With HSE06+rVV10 on r2SCAN+rVV10 geometries, we obtain for single Zn atom on free-standing ML 1H-MoSe2 with one empty Se column (adsorbed state, 79-atom supercell of the sheet) a top filled electronic level, measured from the vacuum level on the side where the atom sits of -5.26 eV and a bottom empty electronic level, measured from the vacuum level on the side where the atom sits of -4.16 eV.

With LAK on r2SCAN geometries, we obtain for a Ga atom (bonded to 5 O; to 6 O without the defect; 2.32 Å from the defect) at an O vacancy (charge +2; the missing O was bonded to 2 In and 2 Ga; nearest metals In at 2.2 Å, Ga at 2.2 Å, Ga at 2.3 Å, In at 2.4 Å and In at 3.0 Å) in amorphous In-Ga-Zn-O (In:Ga:Zn = 3:2:1) (remark: such values missed their lab check; a learned potential made the glass; includes a lasting rearrangement of the glass) a quadrupole interaction constant C_Q of the ⁷¹Ga nucleus of -3.8 MHz.